The initial uptake of RuO4 after the inhibitor methanesulfonic acid (100 Pa; a full layer wherever it stays) on adsorbate-free Cu(111) against model SiOCH (methylated a-SiO2, 2.8 Si-bound CH3 and 1.4 OH per square nanometre) (precursor at 10 Pa) was studied in transition-state theory on rev-vdW-DF2//r2SCAN+rVV10 (no better than guessing on published processes) (remark: this method missed its lab check on sticking probabilities; first steps on ideal surfaces, not a film's selectivity; one patch of a glass that a learned potential made; the limits are for a further step that takes 1 s or no time; the slab may have a lower form; this approach missed its lab check on selectivity; uptake on Cu(111) is rough; uptake on SiOCH may be too low), where its lower bound on the uptake rate on Cu(111) relative to that on SiOCH at 250 °C, as log10 equals -0.6 and its upper limit of log10 of the uptake rate on Cu(111) over that on SiOCH at 250 °C equals 1.4.